formula & symmetry & functional & result \\
\hline
Mn5 Nb4 Sc1 & P4/mmm & r2SCAN meta-GGA & mean Sc Bader volume 12.8 Å^3; mean Nb Bader volume 15.0 Å^3; mean Mn Bader volume 16.3 Å^3 \\
Ge1 Pt1 Te4 & C2/m & r²SCAN+rVV10 & mean Pt Bader volume 21.0 Å^3; mean Ge Bader volume 17.8 Å^3; mean Te Bader volume 29.4 Å^3 \\
H2 Hf2 Pd1 & I4/mmm & r2SCAN meta-GGA & mean Hf Bader volume 13.9 Å^3; mean Pd Bader volume 22.4 Å^3; mean H Bader volume 6.0 Å^3 \\
In3 Rh1 Zr12 & P4/mmm & r2SCAN meta-GGA & mean Zr Bader volume 19.6 Å^3; mean Rh Bader volume 26.8 Å^3; mean In Bader volume 28.8 Å^3 \\